Q: What does HSE06 give for Mg2PbS3 (space group P-3m1, no. 164) (remark: doubtful: it includes the strain energy of another functional's geometry)?
A: The E_form is -1.19 eV/atom.

Q: What does r2SCAN give for HfTiAu2 (space group P4mm)?
A: The E_form is -0.53 eV/atom.

Q: What does PET-OMat-S (machine-learned potential) give for TlCu2InCl6 (space group R-3, no. 148)?
A: The E_form is -0.99 eV/atom.

Task: estimate the r²SCAN+D4 result for Al2Se5 (space group I4/m, no. 87) (remark: doubtful: it includes the strain energy of another functional's geometry).
Answer: E_form -0.66 eV/atom

Task: estimate the PET-OMat-S (machine-learned potential) result for ScIr2Ga (space group Fm-3m, no. 225).
Answer: E_form -0.78 eV/atom

Q: What does RPA@r²SCAN give for MgPtIn (space group I4mm)?
A: The E_form is -0.57 eV/atom.

Task: estimate the r2SCAN result for V6Mo3ZnRu2 (space group Immm, no. 71).
Answer: E_form -0.21 eV/atom

Task: estimate the r2SCAN result for MoCuAl2 (space group P4/mmm, no. 123).
Answer: E_form -0.26 eV/atom

Q: What does HSE06 give for Rb2TiCl4Br2 (space group I4/mmm, no. 139)?
A: The E_form is -1.88 eV/atom.

Task: estimate the PET-OMAD-S (machine-learned potential) result for ordered CuSn0.5Si0.5As2 (space group I-42m, no. 121).
Answer: E_form 0.02 eV/atom

Q: What does LDA give for In4AuSb5 (space group Imm2, no. 44) (remark: doubtful: it includes the strain energy of another functional's geometry)?
A: The E_form is 0.01 eV/atom.

Q: What does r2SCAN give for NaGaSe2 (space group I-42d, no. 122)?
A: The E_form is -1.02 eV/atom.

Task: estimate the r²SCAN+rVV10 result for SnMoS2Se2 (space group P3m1, no. 156).
Answer: E_form -0.47 eV/atom

Task: estimate the HSE06 result for NaGeAs (space group P63mc, no. 186) (remark: doubtful: it includes the strain energy of another functional's geometry).
Answer: E_form -0.32 eV/atom

Task: estimate the HSE06 result for rock-salt GaAs (space group Fm-3m) (remark: doubtful: it includes the strain energy of another functional's geometry).
Answer: E_form -0.05 eV/atom
In experiments on GaAs (F-43m), the formation enthalpy is -0.368 eV/atom (298 K).

Q: What does RPA@r²SCAN give for 3R-molybdenum disulphide (space group R3m, no. 160)?
A: The E_form is -1.04 eV/atom.
In experiments on MoS2 (molybdenite, P63/mmc), the formation enthalpy is -271.8 kJ/mol (298.15 K).

Q: What does HSE06 give for RbAu3Se2 (space group P-3m1, no. 164)?
A: The E_form is -0.53 eV/atom.

Task: estimate the r²SCAN-L result for NbIrAl2 (space group P4/mmm, no. 123).
Answer: E_form -0.67 eV/atom

Q: What does LDA give for bismuthinite (bismuth(III) sulfide) (space group Pnma, no. 62)?
A: The E_form is -0.41 eV/atom.
Measurements on Bi2S3 (Pnma) find a formation enthalpy of -143.1 kJ/mol (bismuthinite).

Task: estimate the PET-MAD-S 1.6+D3(BJ) (machine-learned potential) result for ordered Cd0.6Hg0.4Te (space group R3m, no. 160).
Answer: E_form -0.40 eV/atom

Task: estimate the RPA@r²SCAN result for copper(I) nitrate (space group R-3c, no. 167).
Answer: E_form -0.18 eV/atom

Q: What does HSE06 give for AgAl2AsSe2 (space group I-4m2)?
A: The E_form is -0.71 eV/atom.

Q: What does LDA give for ZrSnPtS6 (space group P3m1, no. 156) (remark: doubtful: it includes the strain energy of another functional's geometry)?
A: The E_form is -0.91 eV/atom.

Task: estimate the MACE-MPA-0 (machine-learned potential) result for Sr2CdCu (space group R3m, no. 160).
Answer: E_form -0.14 eV/atom

Q: What does LAK give for AgAlSeS (space group Cc)?
A: The E_form is -0.87 eV/atom.

Q: What does BEEF-vdW give for ordered MgTe0.75Se0.25 (space group Amm2, no. 38)?
A: The E_form is -0.95 eV/atom.

Q: What does MS-B86bl give for Cd2CuZnO4 (space group P-42m, no. 111)?
A: The E_form is -0.78 eV/atom.

Q: What does r2SCAN give for ordered In0.8Al0.2As (space group R3m, no. 160)?
A: The E_form is -0.42 eV/atom.

Task: estimate the r2SCAN result for Mg3AuCu2 (space group P-3m1).
Answer: E_form -0.25 eV/atom

Q: What does r2SCAN give for Ag2In2GeO6 (space group C2/m, no. 12)?
A: The E_form is -1.33 eV/atom.

Task: estimate the PBEsol result for Ni2Ir (space group P-6m2).
Answer: E_form 0.10 eV/atom

Q: What does LDA give for ordered GaAs0.75Sb0.25 (space group R3m, no. 160)?
A: The E_form is -0.26 eV/atom.